formula & space group & case & functional & remark & result \\
\hline
reaction Rh(CH2CHCHCH2)(Cp)* → Rh(cyclo[CCHCHCHCH])(CH2CHCHCH2)* + H* on Rh(111) precovered with 5.7 NH per nm² & - & 1.57 nm² cell & RPBE//rev-vdW-DF2 & - & apparent activation barrier, referenced to the gas-phase reactant 2.14 eV; ΔEa,app (covered − clean), with gas-phase reference states 2.02 eV \\
α-quartz GeO2 & - & Y_Ge–H_i pair, charge +1, spin 1/2, about C1 symmetry, nucleus: Ge with 4 O at 1.72 to 1.79 Å, 1.79 Å from the atom with the most spin & DD-PBE0 on HSE06 geometries & a lower, rearranged state exists; the isotropic part lacks core polarization & ⁷³Ge isotropic HF parameter a 25.3 MHz; uniaxial part (A∥ − A_iso)/2 of the Ge-73 hyperfine tensor 0.55 MHz \\
alpha-quartz SiO2 & P3221 & C_Si–V_O pair, net spin 1 μB at charge +1 and 0 μB at charge 0, in a metastable form at charge +1 & HSE06 & one charge is never the lowest (negative U) & ΔQ (+1/0) 10.92 amu^½ Å; maximum atomic displacement between charge states +1 and 0 0.98 angstrom \\
gas-phase dissociative ionization e⁻ + Y(NHMe)3 → Y(NHMe)2⁺ + NHMe + 2 e⁻ & - & - & r²SCAN-D4//ωB97X-D3(BJ) & not checked against measurements & thermochemical threshold at 0 K 8.77 eV \\
amorphous InGaZnO_x (In/Ga/Zn molar ratio 2/1/3) & - & O atom (neighbours Zn at 1.93 Å (which has 4 O), Zn at 1.95 Å (4 O), Zn at 2.00 Å (4 O), In at 2.22 Å (5 O)), defect-free, quenched sample 5, 1 eV broadening, energy scale calibrated to ZnO's measured peak & r²SCAN with a full core hole & such values missed their lab check; a learned potential made the glass & O K-edge onset energy (σ = 0.25 Mb) 531.91 eV; center of gravity of the O K-edge absorption from 528 to 548 eV 538.61 eV; E_peak (O K-edge XAS, peak 1 of 3) 534.6 eV; energy of the 2nd of 3 peaks in the O K-edge XANES 537.4 eV; O K-edge absorption peak energy (3rd of 3 peaks) 541.7 eV \\
bare W(110) surface & - & C atom (in C4O4W; bonded to O and W, and to 2 W of the surface) of the adsorbed product of the step W(CO)5* → W(CO)4* + CO* (earlier: W(CO)6 dissociates at its bond to CO), coverage 0.88 per nm² & RPBE ΔSCF on r²SCAN+rVV10 geometries & its lab check passed, but had no case like this; the product may have lower forms & C 1s BE (vs. EF, one-point calibration to experiment) 284.47 eV \\
C6H6 adsorbed on Mo(321) with an O precoverage of 16.2 nm⁻² & - & 1.11 nm² cell & rev-vdW-DF2 & this method missed its lab check on clean surfaces & adsorbate binding energy (negative = attractive) -0.63 eV \\
V_O–2H complex near the interface of SiO2 on the polar GaN faces & - & 1.4 Å into the amorphous SiO2 from interface 2, the N face, (000-1), of GaN against SiO2 & HSE06 & one site in one model; includes a wider rearrangement of the stack; not checked against measurements & binding energy (positive if bound) relative to 2 separate atoms of interstitial H 3.9 Å into the amorphous SiO2 (Fermi level at mid-gap of GaN) -2.70 eV \\
zinc-blende GaP & F-43m & Ge_P defect, charge 0, spin 1/2, about C1 symmetry, nucleus: P with 4 Ga at 2.36 to 2.39 Å, 3.8 Å from the atom with the most spin & DD-PBE0 on HSE06 geometries & sensitive to the k-mesh; the isotropic part lacks core polarization & A_iso(³¹P) 28.7 MHz; axial hyperfine parameter b of phosphorus-31 (with A∥ = a + 2b) 21.8 MHz \\
RhAl & Pm-3m & Re on Al's site, rich limits set by the pure elements or spontaneous vacancies, ignoring other compounds & RPBE on r²SCAN geometries & not checked against measurements & solution energy of Re under Rh-rich conditions, relative to bulk Re 2.17 eV; solution energy of Re under Al-rich conditions, relative to bulk Re 3.76 eV \\
Si3Ge:B (P-4m2, [B] = 1.9×10²⁰ cm⁻³, 0.521% of Si sites) & - & ordered alloy, periodic array of neutral dopants, site beside 4 Si, at the undoped r2SCAN lattice, a competing form, moved to the site beside 2 Si and 2 Ge, site symmetry mm2 & r²SCAN & not checked against measurements & ΔE relative to the most stable form with -42m site symmetry 0.13 eV; mean NN distance dNN of B 2.115 angstrom; shortest B nearest-neighbor distance 2.084 angstrom; d_max(B–NN) 2.146 angstrom; B displacement from the substitutional site 0.02 angstrom \\
AlN(0001) with its top Al layer fully capped by OH and H2O in a 3:1 ratio & - & N atom (in C8H26HfN4; bonded to H, 2 C and Hf; donating an H bond to O; one of 2 alike) of reacted Hf(NMe2)4 (turned into C8H26HfN4 (with H2 from the slab, on O)), coverage 1.00 per nm² & r²SCAN ΔSCF on r²SCAN+rVV10 geometries & its lab check passed, but had no case like this; the slab has an unscreened polarization field; the surface is metastable, as it has a lower form; other products may be lower & final-state contribution to the N 1s core-level shift relative to the substrate peak 0.85 eV \\